DFT results

r2SCAN+rVV10 gives a loss peak (mostly the bend of OH bonded to Mo and Si) in the infrared difference spectrum (after less before, reacting groups only, field normal to the surface, 20 cm-1 line width) of the step O-H* + O-MoOCl3* → (O)2MoOCl2* + HCl (earlier: MoOCl4 binds at O-H and loses Cl as HCl) on amorphous SiO2 with 4.1 OH per nm² (1.5 nm² cell) (remark: not checked against measurements; one small patch, and a learned potential made the glass; the product may have lower forms) an infrared intensity lost (per cell, as that of one line of the same height) of 36 km/mol.
r2SCAN+rVV10 predicts that a loss peak (mostly the O-H stretch of hydrogen-bonded OH bonded to two Hf) in the infrared difference spectrum (after less before, reacting groups only, field normal to the surface, 20 cm-1 line width) of the step O-H* + TiCl4 → O-TiCl3* + HCl on hydroxylated (1̄11)-oriented monoclinic HfO₂ surface with 2.3 × 10¹⁴ terminal and 2.3 × 10¹⁴ bridging OH per cm² (1.3 nm² cell) (remark: not checked against measurements; the product may have lower forms) has an infrared intensity lost (per cell, as that of one line of the same height) of 110 km/mol.